Computed values

At the r²SCAN level, RbYbP4O12 (space group P2_1/c) shows a Vzz(Rb) of -3.02 ×10²¹ V/m², an asymmetry parameter of the electric field gradient at Rb of 0.51, an absolute value of the nuclear quadrupole coupling constant of rubidium of 9.75 MHz and a maximum rubidium nuclear quadrupole resonance (NQR) frequency of 5.08 MHz.
At the r²SCAN level, CsSr(N3)3 (space group C2/c) shows an average electron effective mass of 1.90 mₑ.
According to r2SCAN+rVV10, cryolite-type Na3YCl6 has a B/G of 2.10, a longitudinal speed of sound of 4.01 km s⁻¹, a shear sound velocity of 2.16 km s⁻¹, a mean sound velocity vm of 2.42 km s⁻¹, a Debye temperature TD of 248 K and a minimal lattice thermal conductivity (k_min) of 0.55 W/mK.
According to r²SCAN, NiRhB (space group C2/m) has a worst-axis resistivity scaling figure of merit ρ0 × λ of 11.6 ×10⁻¹⁶ Ω m².
According to r2SCAN+U, K2MgPu3O12 (space group P-1) has an oxygen 2p occupation number per atom of 4.5 and an O 2p-band center vs. VBM (occupied states) of -2.61 eV.
According to r2SCAN+rVV10, AgTaBr6 (space group C2/m) has a mdh* of 2.0 mₑ, a VB effective density of states at 300 K of 7e+19 cm⁻³ and an energy offset between the first and second valence bands of 0.81 eV.
At the r²SCAN level, AgSn2GeSe4 (space group P2/m) shows a position of the reflectivity dip of 440 nm and a reflectance at the local minimum of the reflection spectrum of 52 %.
At the r2SCAN+rVV10 level, Cs2CoFeS4 (space group Fddd) shows a plasma frequency of 0.70 eV, a Fermi-surface rms average of vF of 1.30 ×10⁵ m/s, a figure of merit ρ0λ of 144 ×10⁻¹⁶ Ω m², a minimum unscreened plasma frequency of 0.40 eV, an ωp,max of 1.06 eV and a resistivity–mean free path product along the best axis of 71.8 ×10⁻¹⁶ Ω m².
At the r²SCAN level, the 193Ir nuclear gamma resonance (NGR) spectrum of MgIrTaO6 (space group P4_2nm) shows an isomer shift (IS) at the Ir site relative to Ir metal of -0.21 mm/s.
At the r²SCAN level, Ta3Pd2Pt2 (space group Cmmm) shows a mean Bader basin volume V_Bader of Ta of 13.8 Å3, a mean Bader basin volume V_Bader of Pd of 16.4 Å3 and a mean Bader basin volume V_Bader of Pt of 18.9 Å3.
At the r²SCAN level, Gd5Pt2In4 (space group Pbam) shows a volume magnetization μ0M of 0.34 T and a spin polarization at EF of 20 %.
At the r2SCAN+U level, GdNi7O12 (space group Im-3) shows a plasma frequency of 2.58 eV, a Fermi-surface rms average of vF of 3.88 ×10⁵ m/s, a figure of merit ρ0λ of 31.4 ×10⁻¹⁶ Ω m² and a spin polarization of the current of 100 %.
At the HSE level, CdIn2GeN4 (space group I-42m) shows a theoretical min. direct gap of 1.15 eV and a theoretical band-gap energy (incl. SOC) of 1.15 eV.
At the r²SCAN level, Ni14AlSb (space group P4/mmm) shows an average QTAIM charge of Ni of -0.17 e, an average QTAIM charge of Al of 1.94 e and an average QTAIM charge of Sb of 0.37 e.
At the r²SCAN level, Sr6Ir5O15 (space group R32) shows a bulk elastic modulus of 106 GPa.
According to r2SCAN+U, BaCoTeO6 (space group C2) has a Vzz(Ba) of -15.9 ×10²¹ V/m², an asymmetry parameter of the electric field gradient at Ba of 0.04, an absolute value of the nuclear quadrupole coupling constant of barium of 90.5 MHz, a maximum barium nuclear quadrupole resonance (NQR) frequency of 45.2 MHz, a Vzz(Co) of -13.7 ×10²¹ V/m² and an asymmetry parameter of the electric field gradient at Co of 0.49.
At the r2SCAN+rVV10 shifted to the HSE06 gap level, AcTeCl (space group Pnma) shows a static refractive index n(0) of 2.50, a high-frequency dielectric constant of 6.25, a refractive index n (λ = 589 nm) of 2.67, a long-wavelength birefringence of 0.088, a birefringence at 589 nm of 0.130 and a direct-transition absorption onset at α = 1 × 10⁴ cm⁻¹ of 2.70 eV.
At the r2SCAN+rVV10 level, La6Si2BiTe3 (space group C2/m) shows a ΔEf of -1.46 eV per atom.
According to r²SCAN, CsBaF3 (space group C2/c) has an atomic volume of 24.7 Å³/atom.
According to r²SCAN, Sc6Ge2SbS3 (space group C2/m) has a scandium 3d occupation number per atom of 1.8, a Sc 3d-band center vs. EF (occupied states) of -2.79 eV, a germanium 4s occupation number per atom of 1.4, a Ge 4s-band center vs. EF (occupied states) of -8.46 eV, a germanium 4p occupation number per atom of 3.4 and a Ge 4p-band center vs. EF (occupied states) of -1.98 eV.
At the r²SCAN level, Pd4Cu2Al (space group P1) shows a mean Bader basin volume V_Bader of Pd of 16.6 Å3, a mean Bader basin volume V_Bader of Cu of 11.8 Å3 and a mean Bader basin volume V_Bader of Al of 6.7 Å3.
At the r2SCAN+rVV10 level, C7H2Cl3N (space group P2_1/c) shows a ΔEf of 0.10 eV per atom.
At the r²SCAN level, DyPdAs (space group Pnma) shows a density of electronic states at εF of 0.015 per eV per atom.
According to r2SCAN+rVV10 shifted to the HSE06 gap, C16H10N4 (space group C2) has a direct-transition absorption onset at α = 1 × 10⁴ cm⁻¹ of 3.14 eV, a theoretical absorption threshold measured from the band-gap energy of 0.01 eV, a direct-transition absorption onset at α = 10 × 10⁴ cm⁻¹ of 3.36 eV, a direct absorption coefficient at 589 nm of 0.00 per μm and a theoretical maximum power conversion efficiency of a 0.5 μm thick solar cell from direct absorption of 3.1 %.